Zr2AsN2 in I4/mmm, at 2 GPa / r²SCAN+rVV10 / near-Fermi-level density of states (DOS, window half-width ≈ 0.2 eV) 0.264 states/eV per atom
Cr4TiCN4 in P3m1, No. 156 / DFT-r2SCAN / near-Fermi-level density of states (DOS, window half-width ≈ 0.2 eV) 0.426 states/eV per atom / spin polarization around the Fermi energy 17.51 % / max. atomic spin moment ms 0.979 μ_B
ordered Ta0.25Nb0.75N in R-3m, No. 166, under 1.5 GPa / DFT-PBEsol / near-Fermi-level density of states (DOS, window half-width ≈ 0.2 eV) 0.438 states/eV per atom
SrHfNi2Sb2 in R3m, No. 160, +1% uniaxial deformation along [1-100] / DFT-PBEsol / near-Fermi-level density of states (DOS, window half-width ≈ 0.2 eV) 0.207 states/eV per atom / strain energy Es 0.747 meV/atom / uniaxial stress (tension positive) 1.251 GPa
ordered AgGaS0.5Se1.5 in P3m1, No. 156 / PBE+D3(BJ) / near-Fermi-level density of states (DOS, window half-width ≈ 0.2 eV) 0.287 states/eV per atom
MnFe3 in Pmm2, No. 25, -1.6% (010) biaxial strain / DFT-PBEsol / near-Fermi-level density of states (DOS, window half-width ≈ 0.2 eV) 1.095 states/eV per atom / average electron speed at the Fermi level 3.161 10⁵ m/s / strain energy Es 11.88 meV/atom / average in-plane stress (tensile positive) -12.52 GPa
Ba3N in P63/mcm, -0.5% uniaxial strain along [0001] / PW91 / near-Fermi-level density of states (DOS, window half-width ≈ 0.2 eV) 0.772 states/eV per atom
MgCu3O4 in P4mm, No. 99, lattice parameters set to MgSn3O4 values / DFT (LDA) / near-Fermi-level density of states (DOS, window half-width ≈ 0.2 eV) 0.333 states/eV per atom
FeSbSe4, two-dimensional (2D) nanosheet / DFT-r2SCAN (remark: not the ground state) / near-Fermi-level density of states (DOS, window half-width ≈ 0.2 eV) 0.406 states/eV per atom / spin polarization around the Fermi energy 37.54 % / max. atomic spin moment ms 2.864 μ_B
ordered TiSe0.5S0.5 in Pmm2, No. 25, +3.6% (010) biaxial strain / DFT-PBEsol (remark: doubtful) / near-Fermi-level density of states (DOS, window half-width ≈ 0.2 eV) 0.178 states/eV per atom
ScAl2 in Fd-3m, No. 227, lattice parameters set to DyAl2 values / RPBE / near-Fermi-level density of states (DOS, window half-width ≈ 0.2 eV) 0.623 states/eV per atom
Pb2ZrNbO6 in P4/mmm, No. 123, Pmmm prior to relaxation / DFT-r2SCAN / near-Fermi-level density of states (DOS, window half-width ≈ 0.2 eV) 0.366 states/eV per atom / ΔE (vs. P4/mmm phase) 0.00 meV/atom
Ir2PtNiAl4 in Pm, No. 6, lattice parameters set to Ir2PtNiSi4 values / DFT-PBE / near-Fermi-level density of states (DOS, window half-width ≈ 0.2 eV) 0.419 states/eV per atom
WRuIrCo in Pmmm, No. 47, -1.5% uniaxial deformation along [100] / optB88-vdW / near-Fermi-level density of states (DOS, window half-width ≈ 0.2 eV) 0.533 states/eV per atom / average electron speed at the Fermi level 4.662 10⁵ m/s / strain energy Es 3.211 meV/atom / uniaxial stress (tension positive) -5.128 GPa
NbWSSe3 in P3m1, No. 156, -3% (0001) biaxial strain / PBE+D3(BJ) / near-Fermi-level density of states (DOS, window half-width ≈ 0.2 eV) 0.551 states/eV per atom / strain energy Es 26.79 meV/atom / average in-plane stress (tensile positive) -7.327 GPa
Sn5Ge3Pb2 in Cm / DFT-PBE / near-Fermi-level density of states (DOS, window half-width ≈ 0.2 eV) 0.138 states/eV per atom
Cd3AsSb in Pm-3m, No. 221 / DFT-PBEsol / near-Fermi-level density of states (DOS, window half-width ≈ 0.2 eV) 0.890 states/eV per atom
Zn3CTe in Pmmm, No. 47 / DFT (LDA) / near-Fermi-level density of states (DOS, window half-width ≈ 0.2 eV) 0.221 states/eV per atom
ordered Mg0.5Zn2.5As2 in P-42m, No. 111 / revTPSS (remark: doubtful) / near-Fermi-level density of states (DOS, window half-width ≈ 0.2 eV) 0.145 states/eV per atom
Au2Ni3Sn2 in C2/m, No. 12, +0.75% uniaxial deformation along [001] / DFT-PBE / near-Fermi-level density of states (DOS, window half-width ≈ 0.2 eV) 0.666 states/eV per atom / strain energy Es 0.165 meV/atom / uniaxial stress (tension positive) 0.484 GPa
TaVN2 in P-6m2, No. 187, -1% (0001) biaxial strain / DFT-PBEsol / near-Fermi-level density of states (DOS, window half-width ≈ 0.2 eV) 0.081 states/eV per atom / strain energy Es 5.010 meV/atom / average in-plane stress (tensile positive) -8.251 GPa
LiOsCa2O6 in Fm-3m, No. 225, under 6 GPa / DFT-PBE / near-Fermi-level density of states (DOS, window half-width ≈ 0.2 eV) 0.401 states/eV per atom
Ag2PdH2 in I4/mmm / rSCAN / near-Fermi-level density of states (DOS, window half-width ≈ 0.2 eV) 0.160 states/eV per atom
MoReSe4 in P-6m2 / LAK / near-Fermi-level density of states (DOS, window half-width ≈ 0.2 eV) 0.585 states/eV per atom